First-principles data

When Zn substituting for Bi in Ba2BiTaO6 (space group R-3) (1 in 4) is calculated with DD-RSH-CAM (remark: doubtful), the M_tot per cell is 0.250 μB and the largest atomic spin magnetic moment is 0.022 μB.